First-principles data

r2SCAN predicts that RbY2Ti2TaO10 (P21/c, No. 14) has a formation energy of -3.38 eV/atom.